r²SCAN+rVV10 with HSE06 band edges run on SrMg2Sb2 (0001) (P-3m1)/CaS (100) (Fm-3m) heterostructure finished: VBO (SrMg2Sb2 − CaS) = 2.20 eV, CBO (SrMg2Sb2 − CaS) = 0.101 eV
r²SCAN+rVV10 run on film of TiRu (100) (Pm-3m) on AlInAs2 (100) (P-4m2) [zincblende (110)], coincidence cell 3 (remark: this method failed a lab check: work of separation) finished: work of separation (WoS) = 3.11 J m-2
r²SCAN+rVV10 run on P42/mnm SnO2(100) on Pmc21 ScAlN2(010) [wurtzite (10-10)] finished: work of separation (WoS) = 3.08 J m-2, shortest interatomic distance across the interface = 2.16 angstrom, interfacial dipole = 3.20 eV
r²SCAN+rVV10 with HSE06 band edges run on P42/mnm TiO2(100) on P2/c MgWO4(010) finished: VBO (TiO2 − MgWO4) = 0.240 eV, CBO (TiO2 − MgWO4) = -1.20 eV
r²SCAN+rVV10 run on film of LiCl (100) (Fm-3m) on K3AuO (110) (Pm-3m), coincidence cell 2 finished: work of separation (WoS) = 0.398 J m-2, shortest interatomic distance across the interface = 1.75 angstrom, interfacial dipole = 1.27 eV
a dielectric-dependent hybrid+SOC run on β-Al1.25Ga0.75O3/β-Al1.5Ga0.5O3 grown on β-Al1.25Ga0.75O3(010) finished: CBO (β-Al1.5Ga0.5O3 − β-Al1.25Ga0.75O3) = 0.188 eV, computed Eg(β-Al1.25Ga0.75O3) = 6.74 eV, computed Eg(β-Al1.5Ga0.5O3) = 7.00 eV
r²SCAN+rVV10 with HSE06 band edges run on Ba4As2O (001) (I4/mmm)/InP (100) (F-43m) heterostructure finished: VBO (Ba4As2O − InP) = 0.434 eV, CBO (Ba4As2O − InP) = 0.184 eV
r²SCAN+rVV10 with HSE06 band edges run on Na (100) (Im-3m)/KNdTe2 (10-14) (R-3m) (remark: this method failed a lab check: a barrier's change between two metals on one substrate; 4f levels left out) finished: Schottky barrier to the conduction band = 0.109 eV, Schottky barrier to the valence band = 1.48 eV